First-principles data

W2Mo3 [I4/mmm] | r²SCAN | lowest zone-center optical phonon frequency (negative if imaginary): 109.5 cm-1 | 300 K lattice-scattering resistivity in the basal plane: 5.689 μΩ·cm | phonon contribution to the c-axis resistivity at 300 K: 6.167 μΩ·cm | λ_e-ph: 0.355 | electron mean free path (EMFP) at 300 K: 14.42 nm
L12 Ni3Sn [Pm-3m] | HSE12 | lowest zone-center optical phonon frequency (negative if imaginary): 143.7 cm-1
Cs2PbBr4 [C2/m, #12], +2% biaxial strain in the (010) plane, other dimensions held | r²SCAN | lowest zone-center optical phonon frequency (negative if imaginary): 32.16 cm-1 | mean high-frequency relative permittivity: 3.255 | orientationally averaged refractive index in the long-wavelength limit: 1.804
TiFeNiAl [F-43m], +1.5% biaxial strain in the (001) plane | EAM (force field) | lowest zone-center optical phonon frequency (negative if imaginary): 182.3 cm-1